First-principles data

r²SCAN gives WTeO6 [R-3] (at 300 K) a cutoff frequency for 50% of the phonon heat transport of 94 cm-1 and a cutoff frequency for 90% of the phonon heat transport of 156 cm-1.
r2SCAN+rVV10 gives BeGeSb2 [I-42d] (300 K) a cutoff frequency for 50% of the phonon heat transport of 44 cm-1 and a cutoff frequency for 90% of the phonon heat transport of 98 cm-1.